Calculated properties

Q: What does r2SCAN+D3(BJ) give for the (110) surface of Ga2PSb (space group I-42d) (4.1 Å film)?
A: The calculated band gap is 1.70 eV.

Q: What does HSE06 give for AgLaCaSe$_3$ (space group P2$_1$/m, monoclinic)?
A: The calculated band gap is 1.61 eV.

Task: estimate the HISS result for the (010) face of YSbS$_3$ (space group P2$_1$/m, monoclinic) (6.1 Å thick film).
Answer: calculated band gap 2.14 eV

Q: What does HISS give for the (010) surface of Ag2TlAsS4 (space group I222) (10.2 Å film)?
A: The calculated band gap is 2.44 eV.

Q: What does PBEsol+SOC give for the (110) face of Pt$_2$YBa (space group P4/mmm, tetragonal) (7.5 Å thick film)?
A: The calculated band gap is 0.00 eV.

Q: What does HSE06 give for the (10$\bar{1}$0) face of Ga$_3$RuZr$_2$ (space group P6$_3$/mmc, hexagonal) (9.0 Å thick film)?
A: The calculated band gap is 0.00 eV.

Q: What does LAK give for Ru$_6$MoCr (space group P$\bar{6}$m2, hexagonal)?
A: The calculated band gap is 0.00 eV.

Task: estimate the PBEsol result for NbTi$_4$Ge$_3$ (space group I4/mcm, tetragonal).
Answer: calculated band gap 0.00 eV

Task: estimate the HSE06 result for SnLaBiPbO6 (space group R3).
Answer: calculated band gap 2.78 eV

Q: What does BEEF-vdW give for the (001) face of Sn$_4$Ni$_2$Pd (space group C2/m, monoclinic) (10.1 Å thick film)?
A: The calculated band gap is 0.00 eV.

Task: estimate the mTASK result for Li$_2$Rb$_2$SeTe (space group P4mm, tetragonal).
Answer: calculated band gap 5.49 eV

Q: What does HSE03+SOC give for In$_3$Te (space group R$\bar{3}$m, rhombohedral)?
A: The calculated band gap is 0.00 eV.